DFT results

* dissociative attachment of a free electron to CHFClI (gas phase, products CHClI⁻ and F): B2GP-PLYP-D3(BJ)//ωB97X-D3(BJ) (remark: not checked against measurements) thermochemical threshold at 0 K 2.86 eV
* zinc-blende aluminum arsenide (space group F-43m, #216), H–vacancy defect pair (H_{i}–V_{As}), charge -2, Cs symmetry, atom: the defect's H, with 2 Al as neighbours: r2SCAN on-site IFC along the stiffest principal axis (rest of the lattice fixed) 12.6 eV/Å², on-site force constant along the intermediate principal axis (all other atoms fixed) 0.72 eV/Å², smallest eigenvalue of the on-site force-constant matrix with all other atoms held fixed 0.62 eV/Å², E_ZP(H) − E_ZP(D) in the harmonic approximation 48 meV
* amorphous SiO2 with 4.1 Si-CH3 per nm², etch step (*O)3Si(CH3) + HF(g) → (*O)2SiF(CH3) + *OH (HF breaking the Si-O back bond), at the Si that starts bonded to O at 1.62, O at 1.64, O at 1.67 and C at 1.85 Å, whose 1.62 Å bond breaks, 1.45 nm² cell: r²SCAN+rVV10 (remark: one patch of a glass that a learned potential made; one site of one small amorphous model; charges from the smooth valence density) sum of the Bader charges of the atoms from the gas phase at the TS -0.12 e
* rhombohedral ZnInGaO4 (indium gallium zinc oxide) (space group R3m, #160), Mn in an interstitial position (Mn_{i}): r2SCAN Bader charge of the Mn atom in charge state +2 1.41 e
* a-In-Zn-O (cation ratio In:Zn = 1:1), Zn atom (bonded to 4 O; 3.00 Å from the defect) at an O vacancy (charge +2; the missing O was bonded to 1 In and 3 Zn; nearest metals Zn at 2.3 Å, Zn at 2.3 Å, Zn at 2.5 Å, In at 2.5 Å and Zn at 3.0 Å): r2SCAN (remark: not checked against measurements; a learned potential made the glass; without the cell's charged background, about 0.2 eV higher per unit of positive charge; with the core hole its sign may differ) initial-state Zn 1s core-level shift (CLS) from the mean Zn binding energy in the defect-free film -0.04 eV, initial-state ΔBE(Zn 1s) vs. the same atom without the defect 0.05 eV
* hydrogenated amorphous SiC with 42 atomic percent hydrogen (simulated as Si40C44H60), one NH3 molecule, at one cell's bottleneck, centred 1.47 Å from the nearest atom of the undisturbed glass, closest contact H to H 1.58 Å, at the transition state: r²SCAN+rVV10 (remark: the glass is a bond-switching model; a lower path may be missing) 7th highest harmonic frequency of the guest (host atoms fixed) 520 cm^-1, 8th highest harmonic frequency of the guest (host atoms fixed) 450 cm^-1, 9th highest harmonic frequency of the guest (host atoms fixed) 380 cm^-1, 10th highest harmonic frequency of the guest (host atoms fixed) 330 cm^-1, 11th highest harmonic frequency of the guest (host atoms fixed) 200 cm^-1
* RuO3(OH)* on mixed Ru/Si-terminated RuSi(110) (CsCl structure): optB88-vdW//rev-vdW-DF2 (remark: the same calculation in rev-vdW-DF2 missed its lab check) formation energy E_f with respect to solid ruthenium and gaseous H2O and H2 0.20 eV
* loss of one H atom from adsorbed CH3C(CH)CH3 to the Ru(0001) surface, leaving CH3C(C)CH3* and H*: RPBE//rev-vdW-DF2 (remark: not checked against measurements) ΔE_r (each adsorbed species calculated separately) -0.53 eV
* β-Si3N4(0001) with 6.0 NH2 and 6.0 NH per nm², reaction N-GaEt2* + NH3 → N-GaEt(NH2)* + C2H6 (co-reactant's ligand exchange; following N-H* + GaEt3 → N-GaEt2* + C2H6; the grafted Ga is bonded to one N and one NH2 of the surface), 1.50 nm² cell: transition-state theory on HSE06-D3(BJ)//r²SCAN+rVV10 (remark: r2SCAN+rVV10 missed its lab check on barriers) base-10 logarithm of the rate constant (s⁻¹) at 300 °C, with the adsorbed state as the initial state 0.1, base-10 logarithm of the rate constant (s⁻¹) at 400 °C, with the adsorbed state as the initial state 2.1
* bond scission in AlCl3* forming AlCl2* + Cl* on Al-terminated θ-CuAl2(001) after preadsorption of 21.9 Cu atoms nm⁻², 1.46 nm² cell: harmonic transition-state theory on r²SCAN+rVV10//rev-vdW-DF2 (remark: the same calculation in rev-vdW-DF2 missed its lab check on clean surfaces' barriers; the surface itself rearranges; the layer rearranges into a lower form than its reference; an adsorbed state may be short-lived; the layer has a lower arrangement that the search missed; the barrier may be too high, as the path starts above the reactants' lowest state; the saddle has no imaginary mode on a rigid slab; counts from the reactant's rearranged layer; the top may be too high, as its layer is in a higher form than the reactant's; the layer is metastable; the saddle is mainly another motion than the bond's breaking; may be too fast, as any rise to the separated fragments isn't counted) log10(k_1/s⁻¹), forward step, T = 200 °C 9.7, log10(k_1/s⁻¹), forward step, T = 300 °C 10.2, log10(k_1/s⁻¹), forward step, T = 400 °C 10.5
* cyclo-CH2CH2CH2CH2CH2CH2 adsorbed on Cu(111): r²SCAN+rVV10//rev-vdW-DF2 (remark: the same calculation in rev-vdW-DF2 missed its lab check on binding energies) adsorption free energy in the harmonic approximation at 200 °C and 10 Pa 0.42 eV, adsorption free energy in the harmonic approximation at 300 °C and 10 Pa 0.64 eV, adsorption free energy in the harmonic approximation at 400 °C and 10 Pa 0.85 eV
* Ca-doped polar orthorhombic Hf0.5Zr0.5O2 (Pca2₁) with Ca on 3.12% of cation sites and charge-compensating vacancies on 1.56% of O sites, stress-free, one quasi-random Zr16Hf15CaO63 cell, single domain, axis 1 the long one and 3 along the polarization as counted from fluorite: r²SCAN+rVV10 (remark: not checked against measurements) d33 -2.2 pm/V, d31 -1.6 pm/V, d32 -2.9 pm/V, d15 -2.2 pm/V, d24 7.3 pm/V, d33,f (clamped film, along c) -3.60 pm/V
* a-GeS2, one Ar atom, at one cell's bottleneck, centred 2.53 Å from the nearest atom of the undisturbed glass, closest contact Ar to S 3.02 Å: r²SCAN on r²SCAN+rVV10 geometries (remark: not checked against measurements; a learned potential made the glass; the top is approximate, as no saddle converged) permeation barrier (highest point on the lowest-barrier path through the glass, relative to the free gas) 0.76 eV, percolation barrier for diffusion through the glass, measured from the deepest site 0.84 eV
* adsorbate-free Mo(110), S atom (in C6H13S; bonded to C, and to 4 Mo of the surface) of reacted HexSH (split into C6H13S (on Mo) and H (on Mo)), coverage 0.89 per nm²: RPBE ΔSCF on r²SCAN+rVV10 geometries (remark: its lab check passed, but had no case like this; other products may be lower) binding energy E_b of the sulfur 2p3/2 level with respect to the Fermi energy after calibration to one experimental line 162.94 eV
* B/Ta co-substituted rutile TiO2 (1 B and 1 Ta per 8 f.u., each replacing one Ti), lowest arrangement found, stress-free, space group P1, the ideal rutile cell's axes a ≤ b, single domain at 0 K and fixed strain: LDA (remark: the same calculation in r2SCAN+rVV10 missed its lab check; the cell is polar, so this may be a frozen ferroelectric's response; undoped rutile TiO2 comes out much too soft) lowest principal static dielectric constant 58.0, principal static dielectric constant ε_2 (ε_1 ≤ ε_2 ≤ ε_3) 67.5, static dielectric constant ε_s (largest principal component) 156
* gas-phase reaction Ir(MeCp)(CO)2 + NH3 → Ir(NH2)(CO)2 + MeCpH: transition-state theory on PBE0-D3(BJ) (remark: not checked against measurements; the saddle lies below the separated products; the barrier from the reactants' complex may be much higher) log10 of the effective first-order rate constant in s⁻¹ for 100 Pa of coreactant at 200 °C -9.9, log10 of the effective first-order rate constant in s⁻¹ for 100 Pa of coreactant at 300 °C -7.8, log10 of the effective first-order rate constant in s⁻¹ for 100 Pa of coreactant at 400 °C -6.4
* WCl5* on Si-terminated tetragonal WSi2(112) precovered with 14.5 Si*/nm², 1.24 nm² cell: rev-vdW-DF2 (remark: the search may have missed a lower arrangement of the layer) shortest adsorbate-to-substrate W–Si bond distance 2.50 angstrom, shortest adsorbate-to-substrate Cl–Si bond distance 2.23 angstrom, longest W-Cl bond length in the adsorbate 2.66 angstrom
* monoclinic HfO2 (space group P21/c), Te on O's site, on the O site with 3 Hf neighbours at a mean 2.08 Å, net spin 0 μB at charge +2 and 1 μB at charge +1: DD-r²SCAN (remark: it has rearranged away from the named sites; a lower electronic state was found; one charge is never the lowest (negative U); the host also self-traps holes; such values missed their lab check) PL FWHM (0 K, hole capture, initial charge +1) 0.48 eV
* 1T-hafnium disulfide, Al in an interstitial position (Al_{i}): r²SCAN+rVV10 with HSE06 band edges + a hydrogenic model with r²SCAN's band mass (remark: a lower state may be missing) E(3+/2+) - E_VBM 1.63 eV, E_CBM - E(3+/2+) 0.22 eV, E(2+/+) - E_VBM 1.76 eV, E_CBM - E(2+/+) 0.10 eV, E(+/0) - E_VBM 1.83 eV, donor ionization energy (+/0) 0.02 eV
* Hf3P2 (space group Pnma), r2SCAN structure, axes b < c < a: LAK + Boltzmann transport with a constant mean free path (remark: the same calculation in r2SCAN missed its lab check) apparent Hall density at T = 295 K based on the magnitude of the average R_H 0.513 ×10²² cm⁻³, μ_Hall/ℓ (T = 295 K, MFP ℓ in nm) 4.31 cm² V⁻¹ s⁻¹
* trigonal Ta2C (tantalum hemicarbide) (space group P-3m1, #164), Co diffusion via vacancies, on Ta's site, paired with a vacancy of Ta: RPBE on r²SCAN geometries (remark: not checked against measurements; activation energies built on it missed their lab check) in-plane migration barrier, (001) plane 2.91 eV, upper-bound activation energy for migration in three dimensions 4.45 eV, energy of the highest solute–vacancy exchange transition state above the lowest-energy solute–vacancy pair 2.15 eV
* silicon-I, H–Sn defect pair (H_{i}–Sn_{Si}), charge 0, spin 1/2, about C3v symmetry, nucleus: Si with 1 H at 1.56 Å, 3 Si at 2.34 to 2.35 Å and 1 Sn at 2.83 Å, 2.83 Å from the atom with the most spin: HSE06 (remark: this charge is never the stable one; sensitive to the k-mesh; the isotropic part lacks core polarization) A_iso(²⁹Si) 4.35 MHz, ²⁹Si dipolar hyperfine coupling T (A∥ = a_iso + 2T) 1.43 MHz
* gaseous Fe(thd)3, thd: 2,2,6,6-tetramethyl-3,5-heptanedionato: PBE0-D3(BJ) (remark: a ground state's spin is unsure) energy of the doublet relative to the sextet 63.8 kJ/mol, energy of the quartet relative to the sextet 80.4 kJ/mol
* Ga_Al defect in the topmost plane of the Al-terminated (110) surface of Al3Ta: RPBE on rescaled rev-vdW-DF2 geometries (remark: the same calculation in rev-vdW-DF2 missed its lab check on pure metals) ΔE_sub (Ga from GaH3(g) − 3/2 H2(g), Al to Al(s)) -1.33 eV, segregation energy E_seg with respect to the same type of site at a depth of 5.3 Å (negative if this site is favoured) -0.41 eV